Calculations on Ag2POF5 (space group Imm2, no. 44) with r2SCAN+D3(BJ) (remark: doubtful: it includes the strain energy of another functional's geometry) yield a ΔH_f of -1.9 eV per atom.